DFT-PBEsol predicts that the (010) facet of orthorhombic Sm$_{3}$Co$_{2}$Ge$_{3}$ in Cmcm, No. 63 (nonmagnetic calculation) has an E$_{vac}$ − E$_{F}$ of 2.71 eV.
DFT-r2SCAN predicts that the (110) facet of cubic CrGa$_{4}$ in Im-3m, No. 229 (nonmagnetic calculation) has an E$_{vac}$ − E$_{F}$ of 3.91 eV.
DFT-r2SCAN predicts that the (40-1) facet of monoclinic KTa$_{2}$Te$_{4}$ in C2/m, No. 12 has an E$_{vac}$ − E$_{F}$ of 3.75 eV.
DFT-r2SCAN predicts that a Zr3AgN(010) slab in Cmcm has an E$_{vac}$ − E$_{F}$ of 3.93 eV.
r²SCAN+rVV10 predicts that the (131) facet of monoclinic AgSn$_{2}$Se$_{3}$ in C2/m, No. 12 has an E$_{vac}$ − E$_{F}$ of 4.62 eV.
r²SCAN+rVV10 predicts that the (111) facet of tetragonal Rh$_{2}$NbIn in I4/mmm, No. 139 has an E$_{vac}$ − E$_{F}$ of 4.38 eV.
DFT-r2SCAN gives the (001) facet of orthorhombic YNiAg in Cmcm, No. 63 (nonmagnetic calculation) an E$_{vac}$ − E$_{F}$ of 3.89 eV.
DFT-r2SCAN predicts that the (111) facet of tetragonal Pt$_{2}$Ge in I4/mmm, No. 139 has an E$_{vac}$ − E$_{F}$ of 5.02 eV.
DFT-r2SCAN gives the (10-1) facet of monoclinic La$_{2}$IrGa in P2$_{1}$/m, No. 11 an E$_{vac}$ − E$_{F}$ of 2.42 eV.
r²SCAN+rVV10 gives the (11-1) facet of monoclinic Pt$_{5}$B$_{2}$ in C2/c, No. 15 an E$_{vac}$ − E$_{F}$ of 5.23 eV.
DFT-r2SCAN predicts that the (105) facet of tetragonal Nb$_{2}$Al$_{3}$ in I4/mmm, No. 139 has an E$_{vac}$ − E$_{F}$ of 4.33 eV.
DFT-r2SCAN predicts that the (20-3) surface of Dy3Sc2S7 in C2/m has an E$_{vac}$ − E$_{F}$ of 4.03 eV.